Computed values

crystal & system & theory & remark & initial-state ΔBE(Ga 1s) vs. the Ga mean in the defect-free film [eV] & Ga 1s binding energy shift in the initial-state approximation, relative to the same atom without the defect [eV] \\
\hline
InGaZnO$_{4}$ in a low-density amorphous state at 4.75 g/cm³ & Ga atom (bonded to 4 O; 3.67 Å from the defect) (the higher in shift of 2 such) at an O vacancy holding one H (charge +1; as H on metal; the missing O was bonded to 2 In, 1 Ga and 1 Zn; nearest metals Ga at 2.0 Å, In at 2.0 Å, In at 2.5 Å, Zn at 2.8 Å and Zn at 3.5 Å) & r2SCAN & not checked against measurements; a learned potential made the glass; without the cell's charged background, about 0.2 eV higher per unit of positive charge; with the core hole its sign may differ & 0.15 & 0.06 \\